Simulation summary

compound  space group  method  remark  hole effective mass (harmonic mean over directions) [m_e]
ordered Cs0.5Li0.5GaS2  I-4  r2SCAN+D3(BJ)  doubtful  1.192
Cd2HgSeTe2  Imm2  r2SCAN  -  0.143